With SevenNet-0 (machine-learned potential), we obtain for TaW6Ru in P4/mmm an elastic stiffness c44 of 23.92 GPa, a ν_H of 0.452, an aggregate compressional wave velocity V_P of 4.337 km s⁻¹, a v_t (polycrystal) of 1.289 km s⁻¹ and a Debye temperature from elastic constants of 173.1 K.

Calculations on Al1 Ga7 N4 P4 in P3m1, trigonal with PET-OMat-S (machine-learned potential) yield an elastic stiffness c44 of 48.19 GPa, a ν_H of 0.260, a theoretical Vickers hardness (H_v, empirical model) of 8.484 GPa, an aggregate compressional wave velocity V_P of 6.212 km s⁻¹, a v_t (polycrystal) of 3.539 km s⁻¹ and a Debye temperature from elastic constants of 464.0 K.

Calculations on Hf4C3 in R-3m with SevenNet-l3i5 (machine-learned potential) yield an elastic stiffness c44 of 92.78 GPa, a ν_H of 0.272, an aggregate compressional wave velocity V_P of 5.359 km s⁻¹, a v_t (polycrystal) of 2.999 km s⁻¹ and a Debye temperature from elastic constants of 409.8 K.

With PET-OMAD-S (machine-learned potential), we obtain for Ba1 Sr1 Te2 in P4/mmm, tetragonal an elastic stiffness c44 of 11.21 GPa, a ν_H of 0.262, an aggregate compressional wave velocity V_P of 3.299 km s⁻¹, a v_t (polycrystal) of 1.875 km s⁻¹ and a Debye temperature from elastic constants of 182.6 K.